Computed values

We ran r2SCAN+rVV10 shifted to the HSE06 gap on AlInTe2 in I-42d, tetragonal and found that its refractive index at long wavelengths is 3.20, its electronic permittivity is 10.2, its refractive index at 589 nm is 4.16, its birefringence at long wavelengths is 0.541, its birefringence at 589 nm is 0.889 and its onset of direct absorption at 1 per μm is 1.97 eV.

We ran hybrid DFT (HSE06) on F6InMoSr in P-31c, trigonal and found that its calculated band gap is 3.7 eV.

We ran r2SCAN+rVV10 on C18H24N4O8S2 in P-1 and found that its energy above hull is 163 meV/atom, its cohesive energy is 4.73 eV/atom and its density is 1.55 g/cm³.

When InMgS4Y in Imma, orthorhombic is calculated with r2SCAN shifted to the HSE06 gap, the refractive index at long wavelengths is 2.35, the electronic permittivity is 5.53, the refractive index at 589 nm is 2.49, the birefringence at long wavelengths is 0.054, the birefringence at 589 nm is 0.047 and the onset of direct absorption at 1 per μm is 1.85 eV.